bare monoclinic ZrO2(-111), surface Zr atom (bonded to 6 O and H; 0.9 Å below the adsorbate-free surface's top heavy atom) beside intact adsorbed SiH2(NEt2)2, coverage 0.75 per nm²
functional: r2SCAN ΔSCF on r2SCAN+rVV10 geometries
remark: its lab check passed, but had no case like this; its calibration, in a metal, may not carry over; less sure for a transition metal in a compound
Zr 3d5/2 core ionization energy (relative to the vacuum level of the surface with no adsorbate, calibrated using one experimental peak): 186.42 eV